DFT results

Crystal	Space group	System	Functional	Formation energy [eV]
Ga3Al3P5Sb	Cm	neutral phosphorus vacancy (V_{P}) (site 2 of 5), 36-atom supercell, elemental reference states	DFT (PBEsol)	3.80